La4CuGa12 (space group #229) by DFT-r2SCAN -> bulk modulus 71 GPa
NiGeAs (space group #31) by DFT-r2SCAN -> bulk modulus 122 GPa